Simulation summary

## amorphous SiO2 with 4.1 OH per nm², Si atom (in Cl2HOSi; bonded to O and 2 Cl, and to O of the surface) of the adsorbed product of the step O-SiCl3* + H2O → O-SiCl2(OH)* + HCl (earlier: SiCl4 binds at O-H and loses Cl as HCl), coverage 0.69 per nm²
PBEsol ΔSCF on r2SCAN+rVV10 geometries results
remark: not checked against measurements; one small patch, and a learned potential made the glass; the surface is metastable, as it has a lower form; the product may have lower forms
Si 2p3/2 BE shift from Si with 4 bonded Cl neighbors in SiCl4 vapor: -1.15 eV

## Ru(0001)-(2×2) with 0.25 ML of O in hcp sites, Si atom (bonded to 2 C and 2 Cl) of intact adsorbed SiMe2Cl2, 0.99 nm⁻² coverage
PBEsol ΔSCF on r2SCAN+rVV10 geometries results
remark: not checked against measurements; at best metastable, as a reacted form is lower
core-level Si 2p3/2 binding-energy shift (relative to Si bonded to 2 C and 2 Cl in gaseous SiMe2Cl2, after adding the adsorbate-free surface's work function): -0.90 eV